According to HISS, an O vacancy near the interface of amorphous HfO2 on monolayer WS2 (4.2 Å into the amorphous HfO2 from interface 1, at a site bonded to 3 Hf) (remark: one site in one model; shallow levels aren't counted; a lower structure may be missing) has an energetically favored charge state across the whole bandgap of monolayer (ML) WS2 of 2 e.